DFT results

Crystal & Symmetry & Case & Functional & Remark & Result \\
\hline
ScSb3Se2Te4 & No. 160 & - & vdW-DF-cx & - & calculated E_g 0.3 eV \\
BaPbTe2 & R-3m & - & DFT (PBEsol) & - & lowest zone-center optical phonon frequency (negative if imaginary) 48.20 cm-1; relative permittivity ε_r (electronic contribution, averaged over directions) 10.40; average κ_L at 300 K 1.560 W/m-K; lattice thermal conductivity perpendicular to the c axis at 300 K 1.511 W/m-K; lattice thermal conductivity in the c direction at 300 K 1.659 W/m-K; directionally averaged lattice thermal conductivity at 300 K without isotope scattering 1.565 W/m-K \\
Zr2P2O & No. 12 & (100)-plane biaxial strain: -3% & HISS+SOC & - & DOS near E_F (about ±0.2 eV) 0.088 states/eV per atom; strain energy per atom 26.80 meV per atom; average in-plane normal stress (+ tensile, − compressive) -7.966 GPa \\
Ti3AsN & No. 194 & - & AM05 & - & DOS near E_F (about ±0.2 eV) 1.153 states/eV per atom \\
ordered ReS0.75Se1.25 & No. 156 & fixed W4S3Se5 cell & rVV10 & - & magnetization M 0.0 μB per atom \\
ordered Mg0.2Zn0.8Te & No. 119 & - & PET-MAD-S 1.6 (machine-learned potential) & - & C44 27.85 GPa; Hill-averaged Poisson ratio 0.292; longitudinal acoustic velocity (polycrystalline average) 3.733 km s⁻¹; polycrystalline transverse sound velocity 2.022 km s⁻¹; elastic Debye temperature θ_D 217.5 K \\
Hf2Ta2CN3 & No. 156 & - & DFT (PBEsol) & - & ρ(300 K) 42 micro-ohm cm \\
ordered Sn0.25Ge0.125Si0.625 & No. 35 & - & DFT (LDA) & without LO-TO splitting & maximum zone-center phonon frequency (no LO-TO splitting) 462 cm-1 \\
ordered Mo0.5W0.5Au5 & No. 12 & - & DFT (PBEsol) & - & magnetization M 0.1 μB per atom \\
VMo2AlC2 & No. 194 & - & DFT (r2SCAN) & - & calculated E_g 0.0 eV \\
AgNiP & P-6m2 & - & DFT (LDA) & - & DOS near E_F (about ±0.2 eV) 0.645 states/eV per atom; avg. Fermi velocity v_F 3.978 10⁵ m/s \\
Zn2ScPd3 & P4/mmm & on the lattice of Mg2ScPd3 & hybrid DFT (HSE06) & - & calculated E_g 0.0 eV \\
SbRhF6 & No. 148 & - & DFT (PBEsol) & - & bulk elastic modulus 16 GPa \\
NbZnPt2 & No. 123 & - & DFT (PBEsol) & - & DOS near E_F (about ±0.4 eV) 0.890 states/eV per atom; maximum phonon frequency at Γ (simulation cell) 234.1 cm-1; ΔE_mix vs. P4/mmm NbPt and P4/mmm ZnPt 260.6 meV per atom \\
B2PAs & No. 115 & - & DFT (PBEsol) & without LO-TO splitting & maximum zone-center phonon frequency (no LO-TO splitting) 758 cm-1 \\
BaCa2P2 & No. 164 & uniaxially strained by +1.5% along [11-20] & DFT (r2SCAN) & - & lowest zone-center optical phonon frequency (negative if imaginary) 80.97 cm-1; relative permittivity ε_r (electronic contribution, averaged over directions) 6.085; static refractive index n(0) averaged over directions 2.467 \\